r²SCAN run on Co3Si2(0001) slab [No. 164] finished: adsorption energy of H by r2SCAN = -0.06 eV, adsorption energy of O by r2SCAN = -0.08 eV, adsorption energy of H less that of O by r2SCAN = 0.02 eV
r²SCAN run on Ba4SnRu3O12 [R-3m] finished: volume = 14 Å³/atom
HSE06 run on Pb(SO3)2 [No. 205], NSP calculation finished: theoretical least direct gap = 2.59 eV, density = 4.40 g/cm³
HSE06 run on Ag4TeSe5 [No. 2] finished: theoretical band gap = 0.5 eV
r²SCAN run on KErTe2 [R-3m] finished: elongation of the equilibrium shape = 1.03, flatness of the equilibrium shape = 1, share of the equilibrium shape on its main form of face = 87.9 %, mean surface energy of the equilibrium shape = 0.31 J/m², sphericity of the equilibrium shape = 0.83
a search for surface states (r²SCAN) run on PtAsP [No. 198] finished: theoretical reach of empty surface states into the gap = 0.38 eV, theoretical reach of filled surface states into the gap = 0.30 eV, theoretical part of the gap that surface states fill = 0.68 eV
r²SCAN+rVV10 run on Y4HgSe2 [No. 63], neutral vacant Se site (VSe), selenium chemical potential at its upper limit finished: formation energy = 4.6 eV
r²SCAN run on FeNi2 [Immm] finished: shear modulus = 85 GPa, Young's modulus = 225 GPa